Calculations on the reaction O-H* + SiH2Cl2 → O-SiH2Cl* + HCl (first ligand exchange) on (OH + H)/Si(100)-(2×1) at one pair per dimer with all OH along the same edge of the row (1.18 nm² surface cell) with HSE06-D3(BJ)//r²SCAN+rVV10 (remark: its k-points omit Γ, so the gap may be too wide) yield a lowest unoccupied level of the slab (after the step, with any gaseous product gone, relative to vacuum) of -3.31 eV.